DFT results

According to r²SCAN, TiV6Ge [Pm-3] has a shear modulus μ of 67 GPa and a modulus of elasticity of 178 GPa. At the r²SCAN level, SrLaFeRuO6 [Pc] shows a shear modulus μ of 74 GPa and a modulus of elasticity of 194 GPa. According to r²SCAN, A15 Zr3Au [Pm-3n] has a shear modulus μ of 56 GPa and a modulus of elasticity of 145 GPa. At the r2SCAN+rVV10 level, YTa3O9 [P21/m] shows a shear modulus μ of 94 GPa and a modulus of elasticity of 235 GPa. According to r²SCAN, Mg3TaIr4 [Im-3m] has a shear modulus μ of 106 GPa and a modulus of elasticity of 271 GPa. At the r²SCAN level, LaGe (lanthanum monogermanide) [Cmcm] shows a shear modulus μ of 36 GPa and a modulus of elasticity of 91 GPa. According to r²SCAN, Sc3Te2S2 [C2/m] has a shear modulus μ of 37 GPa and a modulus of elasticity of 92 GPa. At the r²SCAN level, Nb2CP [P63/mmc] shows a shear modulus μ of 147 GPa and a modulus of elasticity of 365 GPa. At the r²SCAN level, ScGeSi [Cmcm] shows a shear modulus μ of 68 GPa and a modulus of elasticity of 162 GPa. At the r²SCAN level, Ag2CdSiSe3S [Cm] shows a shear modulus μ of 15 GPa and a modulus of elasticity of 42 GPa. According to r²SCAN, Li2Ni3F8 [C2/m] has a shear modulus μ of 23 GPa and a modulus of elasticity of 61 GPa. At the r²SCAN level, MoOs3 [Pm-3m] shows a shear modulus μ of 225 GPa and a modulus of elasticity of 565 GPa.